{"formula": "Pt4HfSi3 (platinum hafnium silicide)", "sg": "Pm", "xc": "WC", "N(E) within ~0.2 eV of EF [states/eV per atom]": 0.367}